TmFe4Si2 in Pnnm
functional: r²SCAN
volume: 13.9 Å³/atom

FrY2CuS4 in Cmcm
functional: r2SCAN shifted to the HSE06 gap
static index of refraction (electronic only): 2.37
ε_inf: 5.62
refractive index n (λ = 589 nm): 2.53
double refraction at long wavelengths: 0.120
Δn(589 nm): 0.154
photon energy at which the direct absorption coefficient reaches 1 μm⁻¹: 3.33 eV

Sr3Pd2Sn9 in Immm
functional: r²SCAN
volume: 27.1 Å³/atom

Tl3At2Br in Immm
functional: r2SCAN+rVV10
avg. Bader charge (Tl): 0.57 e
avg. Bader charge (At): -0.52 e
avg. Bader charge (Br): -0.68 e

Nb4AuInC2 in P-6m2
functional: r²SCAN
mean Bader atomic volume of niobium: 13.7 Å3
mean Bader atomic volume of gold: 22.8 Å3
mean Bader atomic volume of indium: 23.0 Å3
mean Bader atomic volume of carbon: 11.3 Å3

TaPd6Au in P4/mmm
functional: r²SCAN
reflectivity at 450 nm: 63 %
reflectivity at 550 nm: 65 %
reflectivity at 633 nm: 65 %
reflectivity at 650 nm: 64 %

C14H10F3NO in P-1
functional: r2SCAN+rVV10
number of 2p electrons per nitrogen atom in filled states: 3.7
N 2p-band center vs. VBM (occupied states): -5.97 eV
number of 2p electrons per fluorine atom in filled states: 5.1
F 2p-band center vs. VBM (occupied states): -6.14 eV

BaCaAuSb in F-43m
functional: r2SCAN + spin-orbit coupling
valence-band spin splitting Δv: 19 meV
linear spin-splitting coefficient for holes: 0.72 eV Å
conduction-band spin splitting: 2 meV